First-principles data

r2SCAN run on Ca2CdPBi (Cmc2_1, no. 36) finished: formation energy from the elements = -0.91 eV atom⁻¹
r2SCAN+SOC run on Rh2Cu2WTi (Imm2, no. 44) finished: volume = 13.9 Å³ per atom
PBEsol run on Eu4MgIn3 (R-3m) finished: average DOS within approximately ±0.2 eV of the Fermi level = 2.169 states/eV per atom, spin polarization around the Fermi energy = 72.05 %, Voigt–Reuss–Hill shear modulus = 19.05 GPa, polycrystalline Young's modulus (Hill) = 48.63 GPa, elastic tensor component C11 = 75.67 GPa, elastic tensor component C12 = 21.73 GPa
PET-OMat-S+D3(BJ) (machine-learned potential) run on Al4SiO8 (C2/m, no. 12), under biaxial strain of -3.6% in the (001) plane finished: volume = 9.1 Å³ per atom
HSE06+D3(BJ) run on V2Sn3Te10 (C2/m) finished: calculated E_gap = 0.00 eV
PBEsol run on Au5Fe (C2/m, no. 12) finished: volume = 16.2 Å³ per atom
MACE-MPA-0 (machine-learned potential) run on Al6CrHf (P4/mmm, no. 123) finished: elastic tensor component C44 = 98.55 GPa, ν_VRH = 0.226, longitudinal wave velocity of the polycrystalline aggregate = 6.624 km s⁻¹, polycrystalline shear wave velocity = 3.940 km s⁻¹, Debye temperature from elastic wave velocities = 518.4 K
HSE06 run on CdInCsCl6 (P312, no. 149) finished: volume = 34.4 Å³ per atom
revTPSS run on RuTa5 (Cmmm, no. 65), +1.5% shear, axes [010] and [100] finished: calculated E_gap = 0.00 eV
LDA run on Al2InScO6 (P-3m1, no. 164) finished: electron band mass = 0.47 mₑ
r2SCAN run on Hg3Pt3La2 (Amm2, no. 38) finished: calculated E_gap = 0.00 eV
CAM-B3LYP run on Al3BN4 (R3m) finished: calculated minimum direct band gap = 8.661 eV